Formula	Space group	System	Theory	Result
trigonal Sc2GaN3	P-3m1	(0001) plane strained biaxially by -2.25%, remaining dimensions unchanged	MACE-MPA-0 (machine-learned potential)	lowest optical phonon at the zone centre (negative if imaginary) 121.5 cm⁻¹
trigonal LuGaO3	P3m1	(0001) plane strained biaxially by -3.6%, remaining dimensions unchanged	DFT (PBEsol)	lowest optical phonon at the zone centre (negative if imaginary) 94.45 cm⁻¹; mean electronic relative permittivity 4.395; long-wavelength refractive index (mean over directions) 2.096; birefringence (extraordinary less ordinary index) -0.048
monoclinic HfWTi2C4	C2/m	-	SevenNet-0 (machine-learned potential)	lowest optical phonon at the zone centre (negative if imaginary) 84.02 cm⁻¹
trigonal Cd3S2Te	P3m1	(0001) in-plane biaxial strain of -3%	CHGNet 0.3.0 (machine-learned potential)	lowest optical phonon at the zone centre (negative if imaginary) 16.01 cm⁻¹